{"formula": "trigonal AlGaInP3", "sg": "P3m1, No. 156", "case": "+1% (0001) biaxial strain", "xc": "GGA-PBEsol", "remark": "without LO-TO splitting", "top zone-centre optical mode [cm^-1]": 432}
{"formula": "La2SSe2", "sg": "P-6m2", "case": "-0.5% biaxial strain in the (10-10) plane", "xc": "PBE+D4", "strain-induced change in total energy [meV/atom]": 0.364, "direction-averaged in-plane stress σ_ip (positive for tension) [GPa]": -0.342}